amorphous SiO2 with 4.1 OH/nm², butanal adsorbed, in-plane cell area 1.45 nm² by r2SCAN+rVV10 (remark: one patch of a glass that a learned potential made; the slab has a lower form) => closest approach of the molecule's O to any surface H atom 1.80 angstrom, net Bader charge of the adsorbed molecule 0.05 e
amorphous Si3N4 with 4.3 NH2 and 4.3 NH per nm², MoO2Cl2 adsorbed on a full inhibitor layer of acetylacetone (enol) (bound by Hacac + NH2* → C5H7O2* + NH3; 3.4 per nm²), less one molecule per cell,, 1.16 nm² cell by r2SCAN+rVV10 (remark: one patch of a glass that a learned potential made; the slab has a lower form) => closest approach of the molecule's O to any surface H atom 2.22 angstrom, nearest-neighbour distance from the molecule's Mo to inhibitor O 2.17 angstrom, precursor Mo height relative to the top of the undisturbed layer (highest heavy atom) -0.5 angstrom, net Bader charge of the adsorbed molecule -0.16 e
OH-covered Cu2O(100) (5.6 bridging OH per nm²), a model for native Cu oxide, dicarbonyl(methylcyclopentadienyl)(nitrosyl)molybdenum adsorbed, in-plane cell area 1.43 nm² by r2SCAN+rVV10 => closest approach of the molecule's O to any surface H atom 2.05 angstrom, net Bader charge of the adsorbed molecule -0.01 e
amorphous Ta2O5 with 4.7 OH per nm², MoO2Cl2 adsorbed on a full inhibitor layer of trimethoxy(propyl)silane (bound by Si(nPr)(OMe)3 + H* → SiC5H13O2* + CH4O; 1.6 per nm²), 1.27 nm² cell by r2SCAN+rVV10 (remark: one patch of a glass that a learned potential made; the slab has a lower form) => closest approach of the molecule's O to any surface H atom 1.80 angstrom, closest approach of the molecule's Mo to any surface O atom 2.22 angstrom, precursor Mo height relative to the top of the undisturbed layer (highest heavy atom) -2.2 angstrom, net Bader charge of the adsorbed molecule -0.12 e